rev-vdW-DF2 gives SiOC(CF3)(CHC(CF3)(O)) adsorbed on Rh(111) a longest C-F bond length within the adsorbate of 1.36 Å.